Computed values

* BN, sheet, +3% biaxial strain in its plane: MACE-MPA-0 (machine-learned potential) (remark: without LO-TO splitting) highest zone-center phonon frequency 703 cm⁻¹
* TaNbC2 (P-6m2, #187), keeping the TaNbN2 lattice: DFT-r2SCAN (remark: without LO-TO splitting) highest zone-center phonon frequency 733 cm⁻¹
* TiPbPBr, nanosheet, keeping the ZrPbPBr lattice: DFT (LDA) (remark: doubtful) work function 4.54 eV
* Tl3VSe4 (I-43m, #217), (001) plane strained biaxially by -1.5%: PET-MAD-S 1.6 (machine-learned potential) volume 29.5 Å³ per atom
* KAlZr2O6 (Amm2, #38), relaxed from the Cm phase: MACE-MPA-0 (machine-learned potential) energy relative to the Amm2 structure 0.00 meV/atom
* TaNbO5 (Pm, #6), uniaxial [001] strain of +2%, laterally clamped: DFT-PBE hole mass (harmonic mean over directions) 1.996 m_e
* BiRuSc2O6 (R3): AM05 density of states within about 0.2 eV of the Fermi level 0.459 states/eV per atom, spin polarisation near the Fermi level -94.28 %, largest spin moment on one atom 0.765 μB
* ZnGeO3 (Cm, #8): DFT-PBE (remark: doubtful) density of states within about 0.2 eV of the Fermi level 0.029 states/eV per atom